Calculated properties

RPBE at r2SCAN's lattice run on HfZrO₄ (HZO) in Pc, #7, Y_{Zr}–Hᵢ, polar o-phase, Hf/Zr on alternating (001) planes, q = 0, defect point group C1 finished: bond length H-O (at the defect) = 0.979 Å, distance H···O (to the nearest acceptor that the defect's H faces) = 2.035 Å
RPBE//r2SCAN+rVV10 run on otherwise clean GaAs(110), reaction CH3* → CH3(g) (desorption of a radical) at a surface Ga atom, a neighbouring As bears nothing, 1.35 nm² cell (remark: not checked against measurements) finished: desorption energy = 1.00 eV
CCSD(T) with measured sublimation enthalpies run on reaction Ru(tmm)(CO)3(g) + 2 N2H4(g) → Ru(s) + 4 HCN(g) + 3 CO(g) + 5 H2(g), tmm: trimethylenemethane finished: reaction enthalpy at 298 K = 4.04 eV
HSE06-D3(BJ)//r2SCAN+rVV10 run on otherwise H-covered Si(001)-2×1, reaction SiH3CH3(g) → SiH3* + CH3* (dissociative adsorption) at the two atoms of one dimer (bare Ge and bare Ge), 2.36 nm² cell (remark: not checked against measurements) finished: adsorption energy before reaction (negative if bound) = -0.60 eV, reaction energy (from the separated reactants to the product) = -1.87 eV